compound, symmetry, theory, result
InPt4Ti, "Cmcm, No. 63", r2SCAN, electron occupation of the 3d subshell per titanium atom 2.7; occupied Ti 3d band centre relative to EF -2.83 eV; electron occupation of the 5d subshell per platinum atom 9.0; occupied Pt 5d band centre relative to EF -3.52 eV; electron occupation of the 5s subshell per indium atom 1.2; occupied In 5s band centre relative to EF -5.61 eV
Pt2PdBr6, "C2/c, No. 15", r2SCAN+rVV10, electron occupation of the 4d subshell per palladium atom 9.0; Pd 4d-band center vs. VBM (occupied states) -2.07 eV; electron occupation of the 5d subshell per platinum atom 8.7; Pt 5d-band center vs. VBM (occupied states) -2.06 eV; electron occupation of the 4p subshell per bromine atom 5.2; Br 4p-band center vs. VBM (occupied states) -3.33 eV
Sr2ScRh4Sb3, P-4m2, r2SCAN, electron occupation of the 5p subshell per antimony atom 3.7; occupied Sb 5p band centre relative to EF -3.68 eV
magnesium hexafluorogermanate (MgGeF6), "R-3, No. 148", r2SCAN, electron occupation of the 4s subshell per germanium atom 0.5; Ge 4s-band center vs. VBM (occupied states) -6.56 eV; electron occupation of the 4p subshell per germanium atom 0.7; Ge 4p-band center vs. VBM (occupied states) -3.71 eV; electron occupation of the 2p subshell per fluorine atom 5.7; F 2p-band center vs. VBM (occupied states) -1.49 eV
Au3Cu4, "Immm, No. 71", r2SCAN, electron occupation of the 3d subshell per copper atom 9.8; occupied Cu 3d band centre relative to EF -2.59 eV; electron occupation of the 5d subshell per gold atom 9.7; occupied Au 5d band centre relative to EF -4.96 eV
NaHg6F12, R-3, r2SCAN, electron occupation of the 5d subshell per mercury atom 9.9; occupied Hg 5d band centre relative to EF -6.25 eV; electron occupation of the 2p subshell per fluorine atom 5.7; occupied F 2p band centre relative to EF -5.06 eV
HfZrO, P21/c, r2SCAN, electron occupation of the 5d subshell per hafnium atom 2.8; occupied Hf 5d band centre relative to EF -2.19 eV; electron occupation of the 4d subshell per zirconium atom 2.9; occupied Zr 4d band centre relative to EF -2.02 eV; electron occupation of the 2p subshell per oxygen atom 4.8; occupied O 2p band centre relative to EF -7.18 eV
ErDy2Rb3O6, "C2/m, No. 12", r2SCAN, electron occupation of the 2p subshell per oxygen atom 5.1; O 2p-band center vs. VBM (occupied states) -1.07 eV
CuAlO5As, "P21/c, No. 14", r2SCAN, electron occupation of the 4p subshell per arsenic atom 1.2; As 4p-band center vs. VBM (occupied states) -5.66 eV; electron occupation of the 2p subshell per oxygen atom 5.1; O 2p-band center vs. VBM (occupied states) -3.29 eV
Ga2Ni9Nb, "P4/mmm, No. 123", r2SCAN, electron occupation of the 4p subshell per gallium atom 2.5; occupied Ga 4p band centre relative to EF -4.32 eV
BiHgSb, "P21/m, No. 11", r2SCAN+rVV10, electron occupation of the 5s subshell per antimony atom 1.8; occupied Sb 5s band centre relative to EF -9.42 eV; electron occupation of the 5p subshell per antimony atom 3.3; occupied Sb 5p band centre relative to EF -3.33 eV
C13H14N2O4, "P21, No. 4", r2SCAN+rVV10, electron occupation of the 2p subshell per nitrogen atom 3.4; N 2p-band center vs. VBM (occupied states) -5.97 eV
ZnLiF4, "P21/c, No. 14", r2SCAN, electron occupation of the 3d subshell per zinc atom 9.6; Zn 3d-band center vs. VBM (occupied states) -4.54 eV; electron occupation of the 2p subshell per fluorine atom 5.7; F 2p-band center vs. VBM (occupied states) -1.76 eV
ZnSbF7, "Imma, No. 74", r2SCAN, electron occupation of the 2p subshell per fluorine atom 5.6; F 2p-band center vs. VBM (occupied states) -2.99 eV
Pt2Mn, "I41/amd, No. 141", r2SCAN, electron occupation of the 3d subshell per manganese atom 5.5; occupied Mn 3d band centre relative to EF -3.18 eV; electron occupation of the 5d subshell per platinum atom 9.0; occupied Pt 5d band centre relative to EF -3.48 eV
Zn2Mg9Sr, "I41/amd, No. 141", r2SCAN, electron occupation of the 3d subshell per zinc atom 10; occupied Zn 3d band centre relative to EF -7.46 eV
TiPu2K3S6, "C2/m, No. 12", r2SCAN, electron occupation of the 3p subshell per potassium atom 6.0; K 3p-band center vs. VBM (occupied states) -14.55 eV; electron occupation of the 6d subshell per plutonium atom 2.0; electron occupation of the 5f subshell per plutonium atom 5.3; Pu 5f-band center vs. VBM (occupied states) -0.79 eV; electron occupation of the 3d subshell per titanium atom 2.5
Re2NS2Cl11, "C2/c, No. 15", r2SCAN+rVV10, electron occupation of the 3p subshell per chlorine atom 5.3; Cl 3p-band center vs. VBM (occupied states) -2.92 eV
Pt2AcSi2, "P4/nmm, No. 129", r2SCAN, electron occupation of the 3p subshell per silicon atom 2.7; occupied Si 3p band centre relative to EF -3.87 eV
IrNi3Sc2Ge4, "P-4m2, No. 115", r2SCAN, electron occupation of the 4s subshell per germanium atom 1.4; occupied Ge 4s band centre relative to EF -9.65 eV; electron occupation of the 4p subshell per germanium atom 3.1; occupied Ge 4p band centre relative to EF -4.13 eV
Ru6Ti5Sb, "Immm, No. 71", r2SCAN, electron occupation of the 5p subshell per antimony atom 3.3; occupied Sb 5p band centre relative to EF -5.76 eV
Ag2NiVS4, P-42m, r2SCAN, electron occupation of the 4d subshell per silver atom 9.7; Ag 4d-band center vs. VBM (occupied states) -4.29 eV; electron occupation of the 3d subshell per nickel atom 8.6; Ni 3d-band center vs. VBM (occupied states) -2.30 eV; electron occupation of the 3d subshell per vanadium atom 3.9; V 3d-band center vs. VBM (occupied states) -3.19 eV
MoYGe, "Pnma, No. 62", r2SCAN, electron occupation of the 4d subshell per yttrium atom 2.1; occupied Y 4d band centre relative to EF -1.93 eV; electron occupation of the 4d subshell per molybdenum atom 5.2; occupied Mo 4d band centre relative to EF -1.99 eV; electron occupation of the 4s subshell per germanium atom 1.3; occupied Ge 4s band centre relative to EF -8.79 eV
Pt6Rh2Ni, "C2/m, No. 12", r2SCAN, electron occupation of the 3d subshell per nickel atom 8.7; occupied Ni 3d band centre relative to EF -2.21 eV; electron occupation of the 4d subshell per rhodium atom 8.2; occupied Rh 4d band centre relative to EF -2.80 eV; electron occupation of the 5d subshell per platinum atom 8.9; occupied Pt 5d band centre relative to EF -3.61 eV